compound	system	method	remark	K_VRH [GPa]	GH [GPa]
La/Cl co-substituted tetragonal Hf0.5Zr0.5O2 of space group P42/nmc, with La on 6.25% of cation sites and Cl on 3.12% of anion sites	σ = 0, single SQS configuration, Hf15Zr15La2O62Cl2	r²SCAN+rVV10	not checked against measurements; the tetragonal cell is distorted, and is tetragonal only on average	194	67
tetragonal P42/nmc ZrO2 with Zn and W substituting 6.25% and 6.25% of the cations, respectively	σ = 0, single SQS configuration, Zr28Zn2W2O64	r²SCAN+rVV10	not checked against measurements; the tetragonal cell is distorted, and is tetragonal only on average	175	54
ZrO2 with the monoclinic P21/c structure and dual cation substitution by Si (3.12%) and Ce (3.12%)	σ = 0, single SQS configuration, Zr30SiCeO64	r²SCAN+rVV10	not checked against measurements	210	84
polar orthorhombic (Pca21) Hf0.5Zr0.5O2 with Sr on 6.25% of the cation sites and Nb on 12.5% of the cation sites	σ = 0, single SQS configuration, Hf13Zr13Nb4Sr2O64	DFT-HSE06	not checked against measurements	171	90
HfO2 with the monoclinic P21/c structure and dual cation substitution by Al (6.25%) and W (3.12%)	σ = 0, single SQS configuration, Hf29Al2WO64	r²SCAN+rVV10	not checked against measurements	201	96
Pca2₁ Hf0.5Zr0.5O2 with 6.25% Al on cation sites and 3.12% H on anion sites	σ = 0, single SQS configuration, Hf15Zr15Al2O62H2	DFT-PBEsol	not checked against measurements	204	97
Hf0.5Zr0.5O2 with the monoclinic P21/c structure and dual cation substitution by Ca (3.12%) and W (3.12%)	σ = 0, single SQS configuration, Hf15Zr15CaWO64	r²SCAN+rVV10	not checked against measurements	170	96
polar orthorhombic (Pca21) Hf0.5Zr0.5O2 with C on 3.12% of the anion sites and compensating vacancies on 3.12% of the O sites	σ = 0, single SQS configuration, Hf16Zr16C2O60	r²SCAN+rVV10	not checked against measurements	222	102